{"compound": "CsSbCl6", "space_group": "#15", "method": "r2SCAN + spin-orbit coupling", "valence spin splitting [meV]": 0.00, "valence spin splitting coefficient α [eV Å]": 0.00, "conduction spin splitting [meV]": 0.00, "conduction spin splitting coefficient α [eV Å]": 0.00}
{"compound": "MnSnS2", "space_group": "R-3m", "method": "r²SCAN", "nearest neighbours (Mn–S) [Å]": 2.40, "nearest neighbours (Sn–S) [Å]": 2.77}
{"compound": "SnSb3", "space_group": "#25", "method": "r2SCAN+rVV10", "plasma frequency [eV]": 6.62, "rms Fermi velocity [×10⁵ m/s]": 11.1, "resistivity times mean free path [×10⁻¹⁶ Ω m²]": 13.5, "lowest plasma frequency [eV]": 5.00, "highest plasma frequency [eV]": 8.54, "resistivity times mean free path along best axis [×10⁻¹⁶ Ω m²]": 9.39}
{"compound": "C10H20CdN10O10", "space_group": "P-1", "method": "r2SCAN+rVV10", "elastic constant (C44) [GPa]": 18.7, "elastic constant (C55) [GPa]": 2.0, "elastic constant (C66) [GPa]": 3.7, "elastic constant (C14) [GPa]": 0.8, "elastic constant (C15) [GPa]": 0.3, "elastic constant (C16) [GPa]": 1.5}